Q: What does DD-r2SCAN give for an oxygen–vacancy defect pair (OC–VC) in 3C-silicon carbide (in its lowest form at each charge) (remark: not checked against measurements)?
A: The E(+/0) - E$_{VBM}$ is 1.96 eV, the shift per unit pressure of the (+1/0) defect level measured from the valence band edge, E$_{T}$ − E$_{V}$ is 6 meV/GPa and the pressure coefficient of E$_{C}$ − ε(+1/0) is -8 meV/GPa.

Task: estimate the DD-RSH-CAM result for zinc in an interstitial position (Zn$_{i}$) in GeSi$_{3}$ (space group P$\bar{4}$m2) (an ordered alloy) (remark: a lower state may be missing; this method missed its lab check).
Answer: E(+/0) - E$_{VBM}$ 0.50 eV and E$_{CBM}$ - E(+/0) 0.39 eV

Task: estimate the HSE06 result for gold in an interstitial position (Au$_{i}$) in sapphire (alumina) (net spin 0 μB at charge +5 and 1 μB at charge +4) (remark: the same atoms are lower as another defect; one charge is never the lowest (negative U); an unsure charge correction).
Answer: E(5+/4+) - E$_{VBM}$ 0.20 eV and E$_{CBM}$ - E(5+/4+) 7.91 eV

Q: What does dielectric-dependent range-separated hybrid r2SCAN give for C on B's site beside a vacancy of N in free-standing monolayer h-BN (remark: an unsure charge correction; such values missed their lab check)?
A: The E(-/2-) - E$_{VBM}$ is 7.49 eV and the charge-state transition energy E(-1/-2) on the absolute vacuum scale is -0.35 eV.

Task: estimate the r²SCAN result for F on O's site in HfZrO4 (space group Pc) (an ordered alloy, in its lowest form at each charge) (remark: one charge would lose its carrier to a band; not checked against measurements).
Answer: E(0/-) - E$_{VBM}$ 4.52 eV, shift per unit pressure of the (0/-1) defect level measured from the valence band edge, E$_{T}$ − E$_{V}$ 12 meV/GPa and pressure coefficient of E$_{C}$ − ε(0/-1) 1 meV/GPa

Q: What does HISS give for a gallium–hydrogen defect pair (Ga$_{Si}$–H$_{i}$) in alpha-quartz silica (space group P3$_{2}$21) (net spin 0 μB at charge 0 and 1 μB at charge -1) (remark: it has rearranged away from the named sites; one charge is never the lowest (negative U); this method missed its lab check)?
A: The E(0/-) - E$_{VBM}$ is 8.18 eV and the E$_{CBM}$ - E(0/-) is 0.79 eV.

Q: What does r2SCAN with HSE06 band edges + a hydrogenic model with r2SCAN's band mass give for copper in an interstitial position (Cu$_{i}$) in wurtzite gallium nitride (space group P6$_{3}$mc) (remark: a lower state may be missing; less sure for a partly filled d or f shell; the host's gap may be too narrow)?
A: The E(+/0) - E$_{VBM}$ is 3.19 eV and the E$_{CBM}$ - E(+/0) is 0.03 eV.

Task: estimate the r2SCAN+rVV10 + SOC result for free-standing 2H-MoS$_{2}$ monolayer with N replacing one S atom and a neighbouring S atom missing from the same plane (remark: such values missed their lab check).
Answer: E(+/0) - E$_{VBM}$ -0.13 eV, E$_{CBM}$ - E(+/0) 1.86 eV, charge-state transition energy E(+1/0) on the absolute vacuum scale -6.25 eV, E(0/-) - E$_{VBM}$ 0.79 eV, E$_{CBM}$ - E(0/-) 0.94 eV and charge-state transition energy E(0/-1) on the absolute vacuum scale -5.33 eV